We ran r2SCAN+rVV10 with HSE06 band edges on P2/c ZnWO4(010) on P42/mnm MgF2(100) and found that its valence offset (film less substrate) is 2.84 eV and its conduction offset (film less substrate) is -2.45 eV.
When orthorhombic NdScO3 (100) deposited on cubic Si (100), coincidence cell 2 is calculated with r2SCAN+rVV10 with HSE06 band edges (remark: 4f levels left out), the valence offset (film less substrate) is -3.49 eV and the conduction offset (film less substrate) is 1.51 eV.
We ran r2SCAN+rVV10 with HSE06 band edges on R-3m RbTbS2(10-11) on Fd-3m Si(100) (remark: 4f levels left out) and found that its valence offset (film less substrate) is -1.72 eV and its conduction offset (film less substrate) is 0.293 eV.
We ran r2SCAN+rVV10 with HSE06 band edges on rhombohedral CuAlO2 (01-12) deposited on hexagonal MoTe2 (0001) and found that its valence offset (film less substrate) is -0.322 eV and its conduction offset (film less substrate) is 1.97 eV.
We ran r2SCAN+rVV10 with HSE06 band edges on orthorhombic AlInN2 (010) [wurtzite (10-10)] deposited on tetragonal HfO2 (101), coincidence cell 2 and found that its valence offset (film less substrate) is 1.96 eV and its conduction offset (film less substrate) is -1.83 eV.
We ran r2SCAN+rVV10 with HSE06 band edges on cubic CdS (110) deposited on monoclinic AlWO4 (20-1) and found that its valence offset (film less substrate) is 1.26 eV and its conduction offset (film less substrate) is 1.04 eV.
We ran r2SCAN+rVV10 with HSE06 band edges on monoclinic InTaO4 (110) deposited on rhombohedral Ba3W2O9 (01-12) and found that its valence offset (film less substrate) is 0.0105 eV and its conduction offset (film less substrate) is 0.446 eV.
We ran r2SCAN+rVV10 with HSE06 band edges on P-3m1 BaMg2Bi2(0001) on F-43m NbFeSb(100), fit 2 and found that its valence offset (film less substrate) is 0.572 eV and its conduction offset (film less substrate) is -0.114 eV.
When Ima2 Ca2Ga2O5(010) on Pnma NaMgF3(001) is calculated with r2SCAN+rVV10 with HSE06 band edges, the valence offset (film less substrate) is 3.38 eV and the conduction offset (film less substrate) is -2.23 eV.
When cubic Ag2O (100) deposited on hexagonal ZnO (10-10) is calculated with r2SCAN+rVV10 with HSE06 band edges, the valence offset (film less substrate) is 0.707 eV and the conduction offset (film less substrate) is -0.784 eV.
When orthorhombic RuSb2 (010) deposited on orthorhombic YCuS2 (100) is calculated with r2SCAN+rVV10 with HSE06 band edges, the valence offset (film less substrate) is 1.14 eV and the conduction offset (film less substrate) is -0.986 eV.
We ran r2SCAN+rVV10 with HSE06 band edges on cubic NiO (100) deposited on rhombohedral CuFeO2 (01-12) and found that its valence offset (film less substrate) is -1.09 eV and its conduction offset (film less substrate) is 1.83 eV.
When Fm-3m GeTe(110) on P42/nmc HfO2(001), fit 2 is calculated with r2SCAN+rVV10 with HSE06 band edges, the valence offset (film less substrate) is 4.47 eV and the conduction offset (film less substrate) is -1.55 eV.
When orthorhombic PbBr2 (100) deposited on cubic Si (111), coincidence cell 2 is calculated with r2SCAN+rVV10 with HSE06 band edges, the valence offset (film less substrate) is -2.25 eV and the conduction offset (film less substrate) is 0.148 eV.
We ran r2SCAN+rVV10 with HSE06 band edges on tetragonal PdSe (001) deposited on tetragonal CaHBr (001) and found that its valence offset (film less substrate) is 2.30 eV and its conduction offset (film less substrate) is -1.94 eV.
We ran r2SCAN+rVV10 with HSE06 band edges on cubic CaTe (100) deposited on cubic InP (110) and found that its valence offset (film less substrate) is 0.112 eV and its conduction offset (film less substrate) is 0.754 eV.